formula, space group, case, functional, remark, result
Ta, P42/mnm, Ni migration by the interstitial mechanism, r²SCAN, -, "Q_Bader(Ni), lowest-energy state -1.41 e; local magnetic moment on Ni in the most stable configuration 0 μB; relaxation volume Ω_rel of the lowest-energy state 12.7 Å³; shortest Ni-Ta distance in the lowest-energy state 2.24 Å"
"clean (010) face of orthorhombic NiSi (Pnma, shortest axis b)", -, "surface Ni atom (bonded to 4 Si, and to I and Hf of the adsorbate; 0.3 Å above the adsorbate-free surface's top heavy atom) beside intact adsorbed HfI4, surface coverage 0.89 nm⁻²", r²SCAN on r²SCAN+rVV10 geometries, "the thin slab distorts; the surface is metastable, as it has a lower form; partly dissociated, with a bond stretched by over 18%; at best metastable, as a reacted form is lower", "Bader charge on Ni in the ground state -0.51 e; QTAIM charge of Ni in the presence of the core hole, including the hole's charge -0.12 e"